Simulation summary

crystal; space group; case; theory; result
AlRh2W; #123; -; PET-MAD-S 1.6 (machine-learned potential); "G_H 117.8 GPa; Hill Young's modulus E_H 299.0 GPa; elastic modulus C11 416.2 GPa; elastic modulus C12 94.46 GPa; elastic modulus C13 155.2 GPa; elastic modulus C33 301.9 GPa"
KNa2Bi; Fm-3m; on the lattice of KNa2Sb; PET-OMat-S (machine-learned potential); "G_H 12.26 GPa; Hill Young's modulus E_H 30.66 GPa; elastic modulus C11 30.96 GPa; elastic modulus C12 15.22 GPa; elastic modulus C44 16.51 GPa; ν_H 0.250"
TaMoIr10; C2/m; -; PET-OMat-S (machine-learned potential); "G_H 193.9 GPa; Hill Young's modulus E_H 485.2 GPa; ω_max(Γ) of the simulation cell 212.5 cm⁻¹; mixing enthalpy with respect to Cmmm MoIr5 and Cmmm TaIr5 0.671 meV per atom; ν_H 0.251; longitudinal wave speed c_L in a polycrystal 5.328 km s⁻¹"
Ge3Si3Sn2; #6; -; PET-OMat-S (machine-learned potential); "G_H 38.58 GPa; Hill Young's modulus E_H 94.62 GPa; ω_max(Γ) of the simulation cell 375.2 cm⁻¹; mixing enthalpy with respect to Pmn21 SnGe3 and Pmn21 SnSi3 16.70 meV per atom; ν_H 0.226; H_V (empirical estimate) 5.825 GPa"
CaIr2PSi; #107; -; PET-OMat-S (machine-learned potential); "G_H 91.86 GPa; Hill Young's modulus E_H 228.4 GPa; elastic modulus C11 291.9 GPa; elastic modulus C12 118.7 GPa; elastic modulus C13 72.43 GPa; elastic modulus C33 238.6 GPa"
MnIrCu2; I4/mmm; -; SevenNet-0 (machine-learned potential); "G_H 46.24 GPa; Hill Young's modulus E_H 125.1 GPa; elastic modulus C11 185.6 GPa; elastic modulus C12 155.6 GPa; elastic modulus C13 108.7 GPa; elastic modulus C33 174.3 GPa"
La2W4Pb3SiC2; I4mm; -; MACE-MPA-0 (machine-learned potential); "G_H 50.95 GPa; Hill Young's modulus E_H 133.7 GPa; elastic modulus C11 247.4 GPa; elastic modulus C12 127.5 GPa; elastic modulus C13 76.69 GPa; elastic modulus C33 117.4 GPa"
Al6ScY; #187; -; PET-OMat-S (machine-learned potential); "G_H 36.60 GPa; Hill Young's modulus E_H 93.64 GPa; elastic modulus C11 96.68 GPa; elastic modulus C12 48.29 GPa; elastic modulus C13 55.59 GPa; elastic modulus C33 133.8 GPa"
BeCdHg2Te4; #82; -; MACE-MPA-0 (machine-learned potential); "G_H 15.19 GPa; Hill Young's modulus E_H 40.22 GPa; elastic modulus C11 49.97 GPa; elastic modulus C12 31.19 GPa; elastic modulus C13 32.41 GPa; elastic modulus C33 50.09 GPa"
W2CuRh; Pmm2; -; PET-OMat-S (machine-learned potential); "G_H 60.07 GPa; Hill Young's modulus E_H 166.6 GPa; ν_H 0.387; longitudinal wave speed c_L in a polycrystal 4.617 km s⁻¹; transverse acoustic velocity v_T in polycrystalline form 1.986 km s⁻¹; Θ_D (elastic) 273.6 K"
Au2BaMg2; #139; -; PET-OMat-S (machine-learned potential); "G_H 16.21 GPa; Hill Young's modulus E_H 43.22 GPa; elastic modulus C11 58.74 GPa; elastic modulus C12 35.36 GPa; elastic modulus C13 34.93 GPa; elastic modulus C33 60.88 GPa"
Al7As5Sb2; #160; -; PET-OMat-S (machine-learned potential); "G_H 35.17 GPa; Hill Young's modulus E_H 88.34 GPa; elastic modulus C11 111.3 GPa; elastic modulus C12 36.61 GPa; elastic modulus C13 30.60 GPa; elastic modulus C33 125.1 GPa"